At the r²SCAN level, a neutral O vacancy defect (v_O) (site 9 of 12) in MoO3 (molybdenum trioxide) [P1, #1] (supercell size: 32 atoms, chemical potential limit: Mo-rich) shows an energy of formation of 1.07 eV.